Computed values

Compound	Space group	Theory	Remark	Configurational energy (P-3m1 ordering taken as zero) [meV per atom]
Ta3CN2	P-6m2	LAK	doubtful: it includes the strain energy of another functional's geometry	-16.26
ScCu2GaO4	P-31m	PBE+U	doubtful: it includes the strain energy of another functional's geometry	10.83